First-principles data

Crystal	Space group	Case	Method	Remark	Result
4H-SiC	-	complex of a B dopant on a Si site and a Ge dopant on a Si site, 4H host, 0 charge state, spin-1/2 center on two hexagonal Si sites, symmetry close to C1	PBEsol on HSE06 geometries	-	total spin-up minus spin-down population of the B atoms 0.02 electrons; total spin-up minus spin-down population of the C atoms 0.89 electrons; total spin-up minus spin-down population of the Ge atoms 0.00 electrons; total spin-up minus spin-down population of the Si atoms 0.09 electrons
bixbyite-In$_2$O$_3$(001)/a-Al$_2$O$_3$ heterostructure	-	O atom (bonded to 1 Al at 1.80 Å and 2 In at 2.08 to 2.14 Å; 2.9 Å from the defect's centre; 0.1 Å into the amorphous Al2O3 from the interface) at an O vacancy with added Cl (charge +1; 2.5 Å into the bixbyite In2O3 from the interface) in a stack	HSE06 ΔSCF	atoms' shifts narrowly missed their lab check; one small model of the interface; includes a wider rearrangement of the stack	defect-induced shift in the O 1s binding energy of the same atom -0.31 eV
CH$_3$C(C)CH adsorbed on Al/Cu-terminated θ-CuAl$_2$(101)	-	-	RPBE//rev-vdW-DF2	the same calculation in rev-vdW-DF2 missed its lab check	formation energy ΔE$_f$ with respect to gaseous CH$_4$ and H$_2$ 5.76 eV
RhAl(110)/wz-AlN(0001)/RhAl(110) stack in short circuit	-	8 cation planes thick, CsCl-type RhAl strained to fit the film, abrupt single-domain model, polarized from bottom to top, with one N moved from the film's outermost layer into the electrode at the bottom interface, one per 83 Å², neutral cell, planes counted from the interface that the polarization points away from	r2SCAN+rVV10	not checked against measurements; the electrode is strained by up to 6.4%; an electrode reconstructed	layer-projected DOS at the Fermi energy, cation layer 1 0.0091 per eV per cation; layer-projected DOS at the Fermi energy, cation layer 2 0.00095 per eV per cation; layer-projected DOS at the Fermi energy, cation layer 3 9.5e-05 per eV per cation; layer-projected DOS at the Fermi energy, cation layer 4 1.6e-05 per eV per cation; layer-projected DOS at the Fermi energy, cation layer 5 4.9e-05 per eV per cation; layer-projected DOS at the Fermi energy, cation layer 6 0.00037 per eV per cation
a-InGaZnO (In:Ga:Zn = 2:1:2)	-	O atom (neighbours Ga at 1.83 Å (which has 4 O), Zn at 1.98 Å (4 O), In at 2.25 Å (5 O)), pristine structure from quench run 7, 1 eV line broadening, absolute energy scale set by the measured peak of ZnO	LAK with a full core hole on r2SCAN geometries	such values missed their lab check; a learned potential made the glass	rising-edge energy at 0.25 Mb in the O K-edge absorption spectrum 531.56 eV; E$_{centroid}$ (O K-edge XAS, 528–548 eV) 537.98 eV; position of the 1st of 3 absorption peaks at the O K edge 533.3 eV; energy position of oxygen K-edge XANES peak 2 of 3 535.3 eV; E$_{peak}$ (O K-edge absorption, peak 3 of 3) 541.2 eV
step SiH$_3$Cl* → SiH$_3$* + Cl* on Cl-precovered CoSi(100) (Co/Si termination, 8.5 Cl nm⁻²)	-	A = 1.17 nm²	r2SCAN+rVV10//rev-vdW-DF2	the same calculation in rev-vdW-DF2 missed its lab check on clean surfaces' barriers; the saddle has no imaginary mode on a rigid slab; the layer rearranges into a higher form than its reference, and a lower one may exist; the slab's lower magnetic state isn't used	E$_{TS}$ relative to the gas-phase reactant 3.11 eV
m-ZrO$_2$	-	complex of a Nb dopant on a Zr site and a native O interstitial, charge state 0, total spin 1/2, approximate point group C1	HSE06	this charge is never the stable one	total spin-up minus spin-down population of the Nb atoms 0.00 electrons; total spin-up minus spin-down population of the O atoms 1.05 electrons; total spin-up minus spin-down population of the Zr atoms -0.05 electrons
amorphous InGaO_x (In/Ga = 1/1)	-	In atom (bonded to 6 O at 2.10 to 2.25 Å), non-defective cell, melt-quench realization 7	r2SCAN	such values missed their lab check, which had only other elements; a learned potential made the glass	nuclear quadrupole interaction constant C_Q(¹¹⁵In) 60 MHz; η (EFG) 0.54
InP	-	interstitial Cr, most stable configuration on the diffusion path	HSE06	the same calculation in r2SCAN missed its lab check	elastic dipole P at charge +1, Fermi level at the valence band maximum, with P$_{ij}$ = P δ$_{ij}$ (positive for expansion of the host) 5.0 eV
monoclinic HfO$_2$	P2$_1$/c, monoclinic	complex of a C dopant on an O site and a W dopant on a Hf site, charge -1, spin 1/2, on the O site with 4 Hf at a mean 2.20 Å, about C1 symmetry, nucleus: W with 1 C at 1.85 Å and 6 O at 2.00 to 2.71 Å, part of the defect and with the most spin	r2SCAN on HSE06 geometries	-	site spin magnetisation (Voronoi-cell integration) 0.796 electrons
H-containing amorphous SiBCN (8 at.% H, simulated as Si$_{28}$B$_{24}$N$_{54}$C$_8$H$_{10}$)	-	reaction Si-N + HBr → Si-Br + H-N of one molecule with one Si-N bond, at one 1.69 Å bond taken as typical, where the attacked silicon bonds to 3 N and 1 C and the departing nitrogen to 1 H and 2 Si, making angles of 110° and 123° with the bond	PBE0-D3(BJ) on r2SCAN+rVV10 geometries	the glass is a bond-switching model; this glass's gap and easiest reactions may be those of defects; the molecule splits at another bond first	calculated supercell band gap at Γ in the product state 4.22 eV
amorphous In-Zn oxide (In:Zn = 5:1)	-	O atom (bonded to 3 In and 1 Zn; 3.36 Å from the defect) at interstitial H (charge +1; as a hydroxyl; nearest metals In at 2.5 Å, In at 2.6 Å, In at 2.7 Å, In at 2.8 Å and Zn at 2.9 Å)	HSE06 on r2SCAN geometries	such values missed their lab check; a learned potential made the glass	¹⁷O quadrupolar coupling constant C_Q 4.07 MHz
alpha-quartz SiO$_2$	P3$_2$21, trigonal	complex of an Al dopant on a Si site and an As dopant on a Si site, μ$_{tot}$(q = -1) = 1 μB, μ$_{tot}$(q = -2) = 0 μB	r2SCAN	one charge is never the lowest (negative U); the pair isn't bound at some charges; such barriers missed their lab check, and real ones can be far lower	classical electron trapping barrier from configuration-coordinate potential energy curves, defect charge -1 before capture 0.01 eV; ΔE$_b$ for e⁻ capture (Marcus), initial charge state -1 0.03 eV; hole capture barrier from Marcus theory (initial charge state -2) 1.28 eV
W(CO)$_6$/Pt(111), clean surface	-	molecularly adsorbed at 0.94 per nm²	r2SCAN+rVV10	this method missed its lab check; the program warned about an electronic state; at best metastable, as a reacted form is lower in r2SCAN+rVV10	E$_{ad}$ (negative values indicate attraction to the surface) -2.79 eV
intermediate in the aqueous cleavage of the Si-N bond of Si(SiH3)3-NHSiH3 (a cluster model of silicon-rich nitride) by water	-	3 further explicit waters, in pure water, associative path; at this point: adduct	B3LYP-D4/C-PCM	-	interatomic distance r(Si-N) for the bond to the departing group 1.814 Å; length of the new Si-O bond 1.834 Å; angle of the new bond relative to the bond to the leaving group 85 °
zincblende SiGe	F$\bar{4}$3m, cubic	Ag dopant on a Si site, atomically ordered alloy, net magnetization 1 μB/cell (q = 0), 2 μB/cell (q = -1)	HISS	the spin is unsure; such barriers missed their lab check, and real ones can be far lower	hole capture barrier from Marcus theory (initial charge state -1) 0.61 eV